Simulation summary

r2SCAN+rVV10 predicts that monoclinic Na17BaMg18RhBi17 in Cm has a mass density of 5.00 g/cm3, a signed distance to the hull of all other phases (positive above) of 44 meV per atom, a cohesive energy per atom of 2.41 eV atom⁻¹ and a DOS at EF of 0.04 per eV per atom. r2SCAN gives monoclinic LiCuO2 in C2/m a mass density of 4.58 g/cm3, a signed distance to the hull of all other phases (positive above) of 26 meV per atom and a cohesive energy per atom of 4.04 eV atom⁻¹. r2SCAN predicts that rhombohedral Cs2CaHgF6 in R3 has a mass density of 4.85 g/cm3, a signed distance to the hull of all other phases (positive above) of 72 meV per atom and a cohesive energy per atom of 3.82 eV atom⁻¹. r2SCAN+rVV10 predicts that rhombohedral Ca3Ga2As2Te2 in R-3m has a mass density of 4.63 g/cm3, a signed distance to the hull of all other phases (positive above) of 62 meV per atom and a cohesive energy per atom of 3.87 eV atom⁻¹. r2SCAN gives tetragonal YOs2B2 in P4/nmm a mass density of 12.13 g/cm3, a signed distance to the hull of all other phases (positive above) of 309 meV per atom, a cohesive energy per atom of 6.78 eV atom⁻¹ and a DOS at EF of 0.47 per eV per atom. r2SCAN+rVV10 gives zinc-blende ZnO a mass density of 5.76 g/cm3, a signed distance to the hull of all other phases (positive above) of 9 meV per atom and a cohesive energy per atom of 3.90 eV atom⁻¹. As measured, ZnO (P63mc) has a cohesive energy of 174 kcal/mol. As measured, ZnO (zincite, P63mc) has a density of 5.606 g/cm³. r2SCAN+rVV10 gives InAl2N3 in Cmc21 a mass density of 4.94 g/cm3, a signed distance to the hull of all other phases (positive above) of 5 meV per atom and a cohesive energy per atom of 5.25 eV atom⁻¹. r2SCAN+rVV10 gives tetragonal KSr2Ni5Ge5 in P4/nmm a mass density of 5.93 g/cm3, a signed distance to the hull of all other phases (positive above) of 32 meV per atom, a cohesive energy per atom of 4.26 eV atom⁻¹ and a DOS at EF of 0.62 per eV per atom.